Computed values

1. PbCdF4 (R-3m), temperature: 300: PET-OMAD, anharmonic (SCPH) (on a structure that the potential relaxed and DFT didn't) static ω_min in the supercell (SCPH, ML potential, T = 300 K) 33 1/cm, lowest static phonon frequency among unit-cell-doubling modes at 300 K from SCPH using a machine-learning interatomic potential 33 1/cm, static-limit frequency of the softest q = 0 optical phonon (if polar) at 300 K from SCPH with a machine-learned force field 58 1/cm, anharmonicity measure σ^A at 300 K (SCPH, MLIP) 0.44, vibrational free energy F_vib at T = 300 K (SCPH, ML potential) -19.9 meV atom⁻¹, temperature above which the structure is dynamically stable by SCPH with a machine-learning interatomic potential 0.0 K